Calculated properties

| formula | symmetry | case | theory | remark | result |
|---|---|---|---|---|---|
| Ru | P63/mmc | ordered alloy with Os on 1 of 16 Ru sites, neutral Ru15Os cell of symmetry P-6m2, in tension along [0001], other stresses relaxed | DFT (r2SCAN) | not checked against measurements; earlier instabilities weren't tested; the pure host has one before its peak | ideal tensile strength (ITS, first local maximum in true stress) 44.7 GPa; engineering tensile strain at peak stress 10.4 % |
| baddeleyite (ZrO2) | - | Y–Ta defect pair (Y(Zr)–Ta(Zr)), charge -1, spin 1/2, about C1 symmetry, nucleus: Zr with 7 O at 2.01 to 2.31 Å, 3.93 Å from the atom with the most spin | DD-PBE0 on HSE06 geometries | not checked against measurements | quadrupolar coupling constant of ⁹¹Zr -28.2 MHz |